| compound | space group | method | nearest-neighbour bond length d(Li–Cl) [Å] | nearest-neighbour bond length d(Ce–Cl) [Å] | nearest-neighbour bond length d(K–Cl) [Å] |
|---|---|---|---|---|---|
| KLi2CeCl6 | R3, No. 146 | r2SCAN+U | 2.49 | 2.78 | 3.03 |